{"compound": "B2 RuSi", "system": "point defect Mn_Si, on 1 of 16 sublattice sites", "method": "PBEsol", "density of states N(E) averaged over approximately EF ± 0.4 eV [states/eV per atom]": 0.203, "spin polarisation in the vicinity of the Fermi level [%]": 25.66, "total spin moment ms of the cell [μ_B]": 3.708, "maximum local spin moment [μ_B]": 3.280}
{"compound": "ZnAuTi4C2", "space_group": "No. 187", "system": "point defect Al_Zn, on 1 of 4 sublattice sites", "method": "PBEsol", "density of states N(E) averaged over approximately EF ± 0.4 eV [states/eV per atom]": 0.687}
{"compound": "Sc5HfN6", "space_group": "C2/m", "system": "Mo substituting for Sc (site 1 of 3), 1 in 15", "method": "r2SCAN+SOC", "density of states N(E) averaged over approximately EF ± 0.4 eV [states/eV per atom]": 0.153}
{"compound": "AlW6Ta", "space_group": "No. 123", "method": "r2SCAN+D3(BJ)-ATM", "density of states N(E) averaged over approximately EF ± 0.4 eV [states/eV per atom]": 0.659}
{"compound": "Ni7Sn", "space_group": "Fm-3m", "system": "neutral Ni vacancy (next to 12 Ni), 32-atom cell", "method": "r2SCAN", "density of states N(E) averaged over approximately EF ± 0.4 eV [states/eV per atom]": 0.963, "spin polarisation in the vicinity of the Fermi level [%]": -65.08, "total spin moment ms of the cell [μ_B]": 14.48, "maximum local spin moment [μ_B]": 0.963}
{"compound": "Rh5IrMo2", "space_group": "No. 38", "system": "neutral point defect v_Rh (site 3 of 3), simulation box of 32 atoms", "method": "SOGGA", "density of states N(E) averaged over approximately EF ± 0.4 eV [states/eV per atom]": 0.776}
{"compound": "IrMo3Zr2", "space_group": "No. 194", "method": "PBEsol", "density of states N(E) averaged over approximately EF ± 0.4 eV [states/eV per atom]": 0.827}
{"compound": "FeLaGe2", "space_group": "No. 11", "method": "HISS", "density of states N(E) averaged over approximately EF ± 0.4 eV [states/eV per atom]": 0.348}